Simulation summary

Crystal	Method	Remark	Result
Pt2Si/Si(110), with W segregation	r2SCAN meta-GGA	-	interface energy per unit area 0.87 J m-2
La5Si3 on Si(111), with segregated As	r2SCAN meta-GGA	-	interface energy per unit area -0.54 J m-2
P63/mmc Nb2GaC(10-10) on Fm-3m SrTe(100)	r²SCAN+rVV10 with HSE06 band edges	this method failed a lab check: a barrier's change between two metals on one substrate	n-SBH 0.74 eV; p-SBH 1.46 eV
Pd3Ti gate on a-HfO2	r2SCAN meta-GGA	a learned potential made the glass; this method failed a lab check: effective work function on HfO₂	eWF 4.237 eV
BaO-ended BaTiO3(001) (cubic perovskite structure) covered by In(101)	r²SCAN+rVV10 with HSE06 band edges	-	n-SBH 0.85 eV
F-43m GaP(110) on I-42d AgAlS2(110)	r²SCAN+rVV10	-	interfacial work of separation 0.73 J m-2; closest approach of atoms across the junction 2.22 angstrom; interfacial dipole -0.09 eV
Re on H-terminated diamond(001)	r²SCAN with HSE06 band edges	this method failed its lab check	n-SBH 4.65 eV; p-SBH 0.65 eV
tetragonal BaCu2O2(001) covered by half-Heusler LiAlGe(100)	r²SCAN+rVV10 with HSE06 band edges	-	valence-band edge of LiAlGe above that of BaCu2O2 2.64 eV; conduction-band edge of LiAlGe above that of BaCu2O2 0.38 eV
crystalline Ru3Nb gate on a-HfO2	r2SCAN meta-GGA	a learned potential made the glass	work function of the separated electrode 4.448 eV; unrelaxed work of separation 2.562 J m-2
cubic ZrIr3(110) with a cubic ScPt(110) overlayer	r²SCAN+rVV10	-	interfacial work of separation 4.32 J m-2; d_min (film–substrate) 2.52 angstrom; Φ(ScPt) − Φ(ZrIr3) -1.00 eV
rhombohedral RbErS2(10-14) with a fcc Pd(111) overlayer	r²SCAN+rVV10	this method failed a lab check: work of separation	interfacial work of separation 1.44 J m-2
Fm-3m NdSe(100) on P-4m2 InGaAs2(001) [zincblende (100)]	r²SCAN+rVV10 with HSE06 band edges	this method failed a lab check: a barrier's change between two metals on one substrate; 4f levels left out	n-SBH -0.50 eV; p-SBH 1.06 eV